Computed values

DFT-r2SCAN predicts that a Pt-for-Ti substitution in tetragonal SrTiO3 (charge 0, atom: Sr with 12 O at 2.65 to 2.88 Å and 1 Pt at 3.38 Å, 3.4 Å from the defect) has a ground-state partial charge on strontium from Bader analysis of 1.63 e and a Bader charge difference Δq of Sr (defective minus pristine crystal) of 0.00 e.